triclinic Sc4AlIn3O12 (P-1, triclinic)
functional: HSE06
remark: doubtful: the cell and its end members may not have kept one structure
energy of mixing from ScAlO3 and ScInO3 in the Pnma structure: 20.23 meV/atom